Simulation summary

WMoN(110) surface (P2/m), 4.9 Å film by PET-OMat-S (machine-learned potential) => specific surface energy 1.76 J/m2